DFT results

According to HSE06 hybrid DFT, interstitial C in beta-Si3N4 [P63/m] (charge +3, spin 1/2, about Cs symmetry, nucleus: N with 1 C at 1.41 Å and 2 Si at 1.73 Å, 1.41 Å from the atom with the most spin) has a ¹⁴N isotropic hyperfine coupling constant of 16.9 MHz, a nitrogen-14 anisotropic hyperfine parameter (A∥ − a)/2 of 7.69 MHz, a C_Q(¹⁴N) of 2.35 MHz, a η_Q of 0.81, a Voronoi spin population of the atom of 0.139 electrons and a l = 0 projected spin population in the atom's PAW sphere of 0.007 electrons. According to DD-PBE0 on HSE06 geometries, a nitrogen–gallium divacancy in wurtzite GaN [P63mc, No. 186] (charge +2, spin 1, about Cs symmetry, nucleus: N with 3 Ga at 1.87 to 1.89 Å, 3.39 Å from the atom with the most spin) has a ¹⁴N isotropic hyperfine coupling constant of 11.9 MHz, a nitrogen-14 anisotropic hyperfine parameter (A∥ − a)/2 of 4.34 MHz, a C_Q(¹⁴N) of -0.50 MHz and a Voronoi spin population of the atom of 0.181 electrons. At the r2SCAN on HSE06 geometries level, a vacancy of N in BN [F-43m] (charge +2, spin 1/2, about Td symmetry, nucleus: N with 4 B at 1.49 to 1.61 Å, 1.49 Å from the atom with the most spin, mean of 12 alike) (remark: in a test radical the isotropic part was over 25% off the all-electron value) shows a ¹⁴N isotropic hyperfine coupling constant of 0.47 MHz and a nitrogen-14 anisotropic hyperfine parameter (A∥ − a)/2 of 1.05 MHz. At the r2SCAN on HSE06 geometries level, a defect pair of a N-site vacancy and O on the N site in Si2N2O [Cmc21, No. 36] (charge -1, spin 1/2, about C1 symmetry, nucleus: N with 3 Si at 1.71 to 1.80 Å, 3.77 Å from the atom with the most spin) (remark: in a test radical the isotropic part was over 25% off the all-electron value) shows a ¹⁴N isotropic hyperfine coupling constant of 32.5 MHz and a nitrogen-14 anisotropic hyperfine parameter (A∥ − a)/2 of 1.97 MHz. According to r2SCAN on HSE06 geometries, N substituting for O in cubic Y2O3 (charge 0, spin 1/2, about C1 symmetry, nucleus: N with 4 Y at 2.29 to 2.42 Å, part of the defect and with the most spin) (remark: in a test radical the isotropic part was over 25% off the all-electron value) has a ¹⁴N isotropic hyperfine coupling constant of 35.7 MHz and a nitrogen-14 anisotropic hyperfine parameter (A∥ − a)/2 of 35.9 MHz. At the r2SCAN on HSE06 geometries level, interstitial Al in wurtzite AlN [P63mc] (charge 0, spin 1/2, about Cs symmetry, nucleus: N with 4 Al at 1.87 to 1.89 Å, 1.89 Å from the atom with the most spin) (remark: in a test radical the isotropic part was over 25% off the all-electron value) shows a ¹⁴N isotropic hyperfine coupling constant of 26.9 MHz and a nitrogen-14 anisotropic hyperfine parameter (A∥ − a)/2 of 2.03 MHz. According to DD-PBE0 on HSE06 geometries, N substituting for O in zircon-type HfSiO4 (charge +3, spin 1, about C1 symmetry, nucleus: N with 1 O at 1.29 Å and 2 Hf at 2.52 to 2.89 Å, part of the defect and with the most spin) (remark: this charge is never the stable one; a lower, rearranged state exists) has a ¹⁴N isotropic hyperfine coupling constant of 31.0 MHz, a nitrogen-14 anisotropic hyperfine parameter (A∥ − a)/2 of -22.0 MHz, a C_Q(¹⁴N) of 2.42 MHz and a Voronoi spin population of the atom of 1.510 electrons.